Computed values

When FeNi2Au (R-3m) is calculated with PET-OMat-S (machine-learned potential), the bulk modulus is 162 GPa.
We ran DFT (LDA) on Mg7Tl (No. 187) and found that its volume is 22 Å³/atom.
When Ti2WRuN4 (P-6m2) is calculated with RPA@r2SCAN, the formation energy is -0.7 eV/atom.
We ran DFT-PBEsol on RuCo8 (No. 139) (remark: doubtful) and found that its extinction coefficient at 589 nm is 4.667 and its extinction coefficient at 193 nm is 1.963.